DFT results

Task: estimate the HSE result for CuGaMn2Te4 (I-42m).
Answer: calculated least direct gap 2.01 eV